PtPdGeSi (P21/m); DFT (LDA); DOS near E$_F$ (about ±0.2 eV): 0.255 states/eV per atom
WSSe (P$\bar{3}$m1, no. 164), two-dimensional (2D) nanosheet, 2-layer stack; LDA (VWN); electron effective mass: 0.56 m_0